Calculated properties

Compound; Method; Net magnetic moment [μB per atom]
CuAl2-type Mn₂B; r²SCAN+D3; 0.02